We ran vdW-DF-cx on CaHN (Pnma) (in the SrHN lattice) and found that its calculated band gap is 1.86 eV.

We ran CHGNet 0.3.0 (machine-learned potential) on SrLu2S2H4 (I4/mmm) (-0.5% strain applied along the [100] axis) and found that its volume is 14.5 Å³ per atom.